Within r²SCAN on r²SCAN+rVV10 geometries, a surface Cu atom (bonded to 9 Cu, and to Cl of the adsorbate; 0.1 Å above the adsorbate-free surface's top heavy atom) beside intact adsorbed HfCp2Cl2 on uncovered (111) face of copper (at a coverage of 1.14/nm²) is found to have a Bader atomic charge q(Cu) in the electronic ground state of 0.11 e and a Bader charge on Cu in the core-hole state, including the charge of the hole of 0.60 e.